Computed values

formula	case	functional	remark	result
substitutional Cl on the O site in amorphous In-Ga-O (In:Ga = 1:2)	on a fourfold-coordinated O site with Ga neighbors at 1.88, 1.94, 2.03 and 2.07 Å in the defect-free host	DFT-r2SCAN	a learned potential made the glass; not checked against measurements; one site in one model; includes a lasting rearrangement of the glass	transition level ε(+/-) measured down from the CBM -0.73 eV
Sn on B's site beside a vacancy of N in free-standing monolayer h-BN	-	rev-vdW-DF2	the conduction band edge is a weakly bound state; such values missed their lab check	transition level ε(+/0) measured down from the CBM 4.73 eV; transition level ε(0/-) measured down from the CBM 0.58 eV
nitrogen incorporated in place of oxygen in a low-density amorphous InGaZnO4 network (mass density 5.24 g/cm³)	at an O position whose bonds measured 2.02 and 2.04 Å to Zn and 2.22 and 2.23 Å to In before the defect was created	DFT-HSE06	a learned potential made the glass; not checked against measurements, and a related check on crystals missed; a single hole may be bound too weakly; one site in one model	transition level ε(0/-) measured down from the CBM 1.28 eV; transition level ε(0/-) measured from the VBM 1.38 eV
interstitial O in amorphous In-Zn oxide (In:Zn = 1:5)	at a site where it rests at charge 0 as a peroxide ion, with O bonded to Zn at 1.99 Å, In at 2.21 Å, and O bonded to Zn at 2.03 Å, In at 2.20 Å, In at 2.47 Å	HSE06 (relaxed in HSE06)	a learned potential made the glass; not checked against measurements, and a related check on crystals missed; the RPA puts such levels lower in energy; one site in one model	transition level ε(0/2-) measured down from the CBM 0.73 eV
substitutional N on the O site in amorphous Ga-Zn-O (Ga:Zn = 1:2)	at an O site with original bond lengths of 1.86 and 1.87 Å (Ga–O) and 2.00 Å (Zn–O)	HISS	a learned potential made the glass; not checked against measurements, and a related check on crystals missed; a single hole may be bound too weakly; one site in one model	transition level ε(+/0) measured down from the CBM 1.68 eV; transition level ε(0/-) measured down from the CBM 1.57 eV; transition level ε(+/0) measured from the VBM 2.03 eV; transition level ε(0/-) measured from the VBM 2.14 eV
interstitial H in amorphous In-Ga-O with an In/Ga atomic ratio of 1/5	structure 8, 180 atoms per cell	DD-PBE0	a learned potential made the glass; not checked against measurements	(+1/-1) transition level below the conduction band minimum (most stable site for each charge state, hydride only for charge -1) 0.04 eV; (+1/-1) charge transition level below the conduction band minimum, between the most stable site of each charge state 0.37 eV
interstitial H in amorphous In-Zn-O with an In/Zn atomic ratio of 1/1	structure 3, 162 atoms per cell	DFT-r2SCAN	a learned potential made the glass; not checked against measurements; the RPA puts such levels lower in energy	(+1/-1) transition level below the conduction band minimum (most stable site for each charge state, hydride only for charge -1) -1.41 eV
nitrogen substituting for oxygen in amorphous indium gallium zinc oxide (In:Ga:Zn = 1:2:1)	O site originally coordinated by two Ga (1.95, 1.98 Å), one Zn (2.03 Å) and one In (2.16 Å)	HISS	a learned potential made the glass; not checked against measurements, and a related check on crystals missed; a single hole may be bound too weakly; one site in one model	transition level ε(+/0) measured down from the CBM 0.93 eV; transition level ε(0/-) measured down from the CBM 1.96 eV; transition level ε(+/0) measured from the VBM 2.84 eV; transition level ε(0/-) measured from the VBM 1.81 eV
interstitial H in amorphous In-Ga-Zn-O with an In:Ga:Zn atomic ratio of 5:1:3	structure 5, 168 atoms per cell	HSE06 (relaxed in HSE06)	a learned potential made the glass; not checked against measurements; the RPA puts such levels lower in energy	(+1/-1) transition level below the conduction band minimum (most stable site for each charge state, hydride only for charge -1) -1.31 eV; (+1/-1) charge transition level below the conduction band minimum, between the most stable site of each charge state -0.96 eV
peroxide defect formed by hole self-trapping (charge state +2) in a-In2O3	averaged over sites at the valence band maximum	HISS	a learned potential made the glass; not checked against measurements, and a related check on crystals missed	transition level ε(2+/0) measured down from the CBM 1.53 eV; transition level ε(2+/0) measured from the VBM 1.40 eV
nitrogen substituting for oxygen in amorphous indium gallium zinc oxide (In:Ga:Zn = 1:1:4)	on a fourfold-coordinated O site with Zn neighbors at 1.99, 2.03, 2.04 and 2.09 Å in the defect-free host	DFT-r2SCAN	a learned potential made the glass; not checked against measurements, and a related check on crystals missed; the RPA puts such levels lower in energy; one site in one model	transition level ε(+/-) measured down from the CBM 0.82 eV
substitutional N on the O site in amorphous In-Zn-O (In:Zn = 2:1)	on a fourfold-coordinated O site with In neighbors at 2.10, 2.18, 2.26 and 2.26 Å in the defect-free host	DFT-r2SCAN	a learned potential made the glass; not checked against measurements, and a related check on crystals missed; a single hole may be bound too weakly; one site in one model	transition level ε(+/0) measured down from the CBM -0.28 eV; transition level ε(0/-) measured down from the CBM 0.13 eV; transition level ε(+/0) measured from the VBM 1.17 eV; transition level ε(0/-) measured from the VBM 0.75 eV
nitrogen substituting for oxygen in amorphous indium gallium zinc oxide (In:Ga:Zn = 2:1:1)	In–O bond distances of 2.02, 2.06 and 2.12 Å at this oxygen site before the defect is introduced	DD-PBE0	a learned potential made the glass; not checked against measurements, and a related check on crystals missed; a single hole may be bound too weakly; one site in one model	transition level ε(+/0) measured down from the CBM 0.69 eV; transition level ε(0/-) measured down from the CBM 0.98 eV; transition level ε(+/0) measured from the VBM 2.28 eV; transition level ε(0/-) measured from the VBM 1.99 eV
substitutional N on the O site in amorphous In-Ga-O (In:Ga = 2:1)	on O site, pre-defect bond distances 1.90 Å to Ga and 2.14/2.20/2.43 Å to In	DFT-HSE06	a learned potential made the glass; not checked against measurements, and a related check on crystals missed; a single hole may be bound too weakly; one site in one model	transition level ε(+/0) measured down from the CBM 0.45 eV; transition level ε(0/-) measured down from the CBM 0.70 eV; transition level ε(+/0) measured from the VBM 1.99 eV; transition level ε(0/-) measured from the VBM 1.73 eV
interstitial O in amorphous In-Zn oxide (In:Zn = 5:1)	at a site where it rests at charge 0 as a peroxide ion, with O bonded to Zn at 2.05 Å, In at 2.30 Å, In at 2.37 Å, and O bonded to In at 2.12 Å, In at 2.23 Å, In at 2.39 Å	DFT-r2SCAN	a learned potential made the glass; not checked against measurements, and a related check on crystals missed; a single hole may be bound too weakly; one site in one model; includes a lasting rearrangement of the glass; in a larger cell the conduction band may take its electrons	transition level ε(-/2-) measured down from the CBM -0.07 eV; transition level ε(-/2-) measured from the VBM 0.94 eV
interstitial O in amorphous In-Zn-O with an In/Zn atomic ratio of 1/3	at a site where it rests at charge 0 as a peroxide ion, with O bonded to Zn at 2.07 Å, In at 2.28 Å, In at 2.41 Å, and O bonded to Zn at 2.05 Å, Zn at 2.10 Å, In at 2.22 Å	DFT-r2SCAN	a learned potential made the glass; not checked against measurements, and a related check on crystals missed; the RPA puts such levels lower in energy; one site in one model; includes a lasting rearrangement of the glass	transition level ε(0/2-) measured down from the CBM 0.49 eV
interstitial O in amorphous In-Ga-Zn-O with an In:Ga:Zn atomic ratio of 10:1:1	site with a peroxide configuration at q = 0, one O bonded to two In (2.09, 2.24 Å), the other to Zn (2.06 Å) and In (2.14 Å)	DFT-HSE06	a learned potential made the glass; not checked against measurements, and a related check on crystals missed; the RPA puts such levels lower in energy; one site in one model	transition level ε(0/2-) measured down from the CBM 0.76 eV
interstitial O in amorphous In-Ga-O with an In/Ga atomic ratio of 1/1	O_a–O_b peroxo species when q = 0, r(O_a–Ga) = 1.93, 1.94 Å, r(O_b–Ga) = 1.98 Å, r(O_b–In) = 2.15 Å	HSE06 (relaxed in HSE06)	a learned potential made the glass; not checked against measurements, and a related check on crystals missed; one site in one model; includes a lasting rearrangement of the glass	transition level ε(0/-) measured down from the CBM 1.23 eV; transition level ε(-/2-) measured down from the CBM 1.48 eV; transition level ε(0/2-) measured from the VBM 1.48 eV; transition level ε(0/-) measured from the VBM 1.60 eV; transition level ε(-/2-) measured from the VBM 1.36 eV
substitutional N on the O site in amorphous In-Ga-O (In:Ga = 3:1)	at an O position whose bonds measured 1.84 and 1.98 Å to Ga and 2.24 and 2.43 Å to In before the defect was created	DFT-HSE06	a learned potential made the glass; not checked against measurements, and a related check on crystals missed; a single hole may be bound too weakly; one site in one model	transition level ε(+/0) measured down from the CBM 0.00 eV; transition level ε(0/-) measured down from the CBM 0.55 eV; transition level ε(+/0) measured from the VBM 2.27 eV; transition level ε(0/-) measured from the VBM 1.73 eV
substitutional N on the O site in amorphous Ga-Zn-O (Ga:Zn = 1:5)	threefold O site in the pristine host, with Ga at 1.80 Å and Zn at 1.89 and 1.98 Å	DFT-HSE06	a learned potential made the glass; not checked against measurements, and a related check on crystals missed; the RPA puts such levels lower in energy; one site in one model	transition level ε(+/-) measured down from the CBM 0.85 eV
N_O in a-Ga2O3	Ga–O bond distances of 1.82, 1.91 and 1.95 Å at this oxygen site before the defect is introduced	HISS	a learned potential made the glass; not checked against measurements, and a related check on crystals missed; a single hole may be bound too weakly; one site in one model	transition level ε(+/0) measured down from the CBM 2.19 eV; transition level ε(0/-) measured down from the CBM 1.68 eV; transition level ε(+/0) measured from the VBM 2.53 eV; transition level ε(0/-) measured from the VBM 3.04 eV
chlorine substituting for oxygen in amorphous indium gallium zinc oxide (In:Ga:Zn = 1:4:1)	original O-site coordination: Ga, Zn and In at 1.91, 1.92 and 2.44 Å, respectively	DD-PBE0	a learned potential made the glass; not checked against measurements; one site in one model; includes a lasting rearrangement of the glass	transition level ε(+/-) measured down from the CBM -0.62 eV
an O vacancy in amorphous In-Ga-Zn oxide (In:Ga:Zn = 3:2:1)	174-atom sample no. 5	DFT-HSE06	a learned potential made the glass; not checked against measurements; the RPA puts such levels lower in energy	(+2/0) charge transition level below the conduction band minimum, between the most stable site of each charge state -0.08 eV
N on O's site in amorphous In-Ga-Zn oxide (In:Ga:Zn = 1:1:2)	mean over sites	DFT-r2SCAN	a learned potential made the glass; not checked against measurements, and a related check on crystals missed; the RPA puts such levels lower in energy	transition level ε(+/-) measured down from the CBM 0.83 eV
an interstitial O2 molecule in amorphous In-Ga-Zn oxide (In:Ga:Zn = 1:3:6)	at a site beside a void where it rests at charge 0 as a triplet O2 molecule, with O bonded to no metal, and O bonded to no metal	DFT-HSE06	a learned potential made the glass; not checked against measurements, and a related check on crystals missed; one site in one model; includes a lasting rearrangement of the glass	transition level ε(0/2-) measured down from the CBM 1.36 eV; transition level ε(-/2-) measured down from the CBM 1.61 eV
missing oxygen atom in amorphous In-Ga-Zn oxide with In, Ga and Zn in the atomic ratio 3:1:1	structure 4, 168 atoms per cell	HSE06 (relaxed in HSE06)	a learned potential made the glass; not checked against measurements; the RPA puts such levels lower in energy	(+2/0) charge transition level below the conduction band minimum, between the most stable site of each charge state -0.25 eV